DFT results

PBEsol run on SrRuO3 (Cmcm), at 5 GPa finished: longest O bond length in the first coordination shell = 2.019 Å, ΔV/V = -2.783 %
PBEsol run on 1T-TiSe2 (P-3m1), at 2 GPa finished: N(E) within ~0.2 eV of EF = 0.315 states/eV per atom, mean Fermi speed = 4.004 10⁵ m/s